DFT results

## Li2CaMgBr6 (space group R3), on the lattice of Li2CaMgCl6
DFT (PBEsol) results
elastic constant C33: 79.70 GPa
elastic constant C44: 22.89 GPa
Poisson's ratio (Hill average): 0.358
longitudinal speed of sound in a polycrystal: 4.418 km/s
transverse speed of sound in a polycrystal: 2.078 km/s
elastic Debye temperature: 252.1 K

## CsRbPtCl4Br2 (space group I-4m2)
DFT (PBEsol) results
elastic constant C33: 17.19 GPa
elastic constant C44: 8.13 GPa
Poisson's ratio (Hill average): 0.259
longitudinal speed of sound in a polycrystal: 2.192 km/s
transverse speed of sound in a polycrystal: 1.249 km/s
elastic Debye temperature: 133.6 K

## silver aluminum diselenide (space group P42/m)
DFT (r2SCAN) results
elastic constant C33: 48.27 GPa
elastic constant C44: 2.58 GPa
Poisson's ratio (Hill average): 0.282
longitudinal speed of sound in a polycrystal: 2.100 km/s
transverse speed of sound in a polycrystal: 1.157 km/s
elastic Debye temperature: 123.7 K

## NiSn4 (space group P3121), on the lattice of IrSn4
DFT (PBEsol) results
elastic constant C33: 110.6 GPa
elastic constant C44: 26.44 GPa
Poisson's ratio (Hill average): 0.325
longitudinal speed of sound in a polycrystal: 3.522 km/s
transverse speed of sound in a polycrystal: 1.794 km/s
elastic Debye temperature: 210.8 K

## CuGa2Te4 (space group I-42m), started as Fmm2
DFT (PBEsol) results
elastic constant C33: 50.01 GPa
elastic constant C44: 22.33 GPa
Poisson's ratio (Hill average): 0.314
longitudinal speed of sound in a polycrystal: 3.118 km/s
transverse speed of sound in a polycrystal: 1.624 km/s
elastic Debye temperature: 177.9 K

## Ti2Ge (space group I4/mcm)
DFT (r2SCAN) results
elastic constant C33: 275.7 GPa
elastic constant C44: 120.1 GPa
Poisson's ratio (Hill average): 0.211
longitudinal speed of sound in a polycrystal: 6.853 km/s
transverse speed of sound in a polycrystal: 4.148 km/s
elastic Debye temperature: 540.1 K

## TaSiSe2 (space group P63/mmc)
DFT (PBEsol) results
elastic constant C33: 211.5 GPa
elastic constant C44: 12.99 GPa
Poisson's ratio (Hill average): 0.301
longitudinal speed of sound in a polycrystal: 4.031 km/s
transverse speed of sound in a polycrystal: 2.150 km/s
elastic Debye temperature: 261.1 K

## cadmium hafnate (space group R-3)
DFT (r2SCAN) results
elastic constant C33: 191.6 GPa
elastic constant C44: 37.93 GPa
Poisson's ratio (Hill average): 0.353
longitudinal speed of sound in a polycrystal: 5.168 km/s
transverse speed of sound in a polycrystal: 2.463 km/s
elastic Debye temperature: 349.7 K

## Sc2Rh4ZnGe (space group R-3m)
DFT (r2SCAN) results
elastic constant C33: 300.7 GPa
elastic constant C44: 80.33 GPa
Poisson's ratio (Hill average): 0.299
longitudinal speed of sound in a polycrystal: 5.688 km/s
transverse speed of sound in a polycrystal: 3.048 km/s
elastic Debye temperature: 413.4 K

## Sc2Rh4ZnAl (space group P4/mmm)
DFT (PBEsol) results
elastic constant C33: 279.0 GPa
elastic constant C44: 84.39 GPa
Poisson's ratio (Hill average): 0.300
longitudinal speed of sound in a polycrystal: 5.798 km/s
transverse speed of sound in a polycrystal: 3.096 km/s
elastic Debye temperature: 421.9 K

## ZrVCu2Sn4 (space group P4mm), cell parameters taken from ZrVCu2Ge4
DFT (r2SCAN) results
elastic constant C33: 303.7 GPa
elastic constant C44: 110.0 GPa
Poisson's ratio (Hill average): 0.327
longitudinal speed of sound in a polycrystal: 6.240 km/s
transverse speed of sound in a polycrystal: 3.163 km/s
elastic Debye temperature: 426.0 K

## TlLuTe2 (space group P63/mmc)
hybrid DFT (HSE06) results
elastic constant C33: 59.84 GPa
elastic constant C44: 20.32 GPa
Poisson's ratio (Hill average): 0.253
longitudinal speed of sound in a polycrystal: 2.751 km/s
transverse speed of sound in a polycrystal: 1.582 km/s
elastic Debye temperature: 161.3 K